DFT results

With r²SCAN+rVV10, we obtain for Cd4 F12 Mg4 O3 (space group R3m, rhombohedral) an E_f of -2.85 eV/atom.

Calculations on Cs2 Te9 Zr6 (space group P-62m, hexagonal) with rev-vdW-DF2 yield an E_f of -0.92 eV/atom.

Calculations on Hf11 Ni1 O24 (space group P-1, triclinic) with r²SCAN yield an E_f of -3.51 eV/atom.

Calculations on Ba2 Mg1 Sn1 Te4 (space group P2/m, monoclinic) with r²SCAN yield an E_f of -1.29 eV/atom.

With r²SCAN+rVV10, we obtain for Al1 Pt4 Sn3 Te4 (space group P1, triclinic) an E_f of -0.55 eV/atom.

Calculations on As4 C6 Zr9 (space group C2/m, monoclinic) with r²SCAN yield an E_f of -1.00 eV/atom.

With r²SCAN, we obtain for Sr2Ta2O7 (space group Cmcm) an E_f of -3.33 eV/atom.

With r²SCAN, we obtain for Ge4 Hf10 Sb1 Si8 Te1 (space group Pmm2, orthorhombic) an E_f of -0.70 eV/atom.